DFT results

Crystal & Space group & System & Method & Lowest optical phonon frequency at Γ (imaginary shown as negative) [cm⁻¹] \\
\hline
Ti$_{4}$NbN$_{4}$ & No. 87 & - & MACE-MPA-0 (machine-learned potential) & 132.9 \\
Co$_{4}$Cu & No. 166 & - & MACE-MPA-0 (machine-learned potential) & 78.12 \\
SiGe$_{9}$ & No. 119 & - & MACE-MPA-0 (machine-learned potential) & 66.36 \\
GaCoF$_{6}$ & No. 148 & - & PET-OMat-S (machine-learned potential) & 114.5 \\
ReMoP$_{2}$ & No. 194 & - & DFT-HSE06 & 84.25 \\
YRh2GeP & I4mm & - & MACE-MPA-0 (machine-learned potential) & 104.0 \\
ScPt$_{5}$As & No. 123 & - & DFT-PBEsol & 84.07 \\
IrTeBr & No. 156 & - & rev-vdW-DF2 & 114.7 \\
tetragonal calcium titanium trioxide & - & +1.5% strain along [110], no Poisson relaxation & DFT-r2SCAN & -140.9 \\
NbRuCo4 & F-43m & - & MACE-MPA-0 (machine-learned potential) & 91.12 \\
Ta$_{4}$VCr$_{5}$ & No. 123 & - & MACE-MPA-0 (machine-learned potential) & 43.65 \\
Rh$_{2}$AuGe & No. 225 & - & SevenNet-0 (machine-learned potential) & 74.33 \\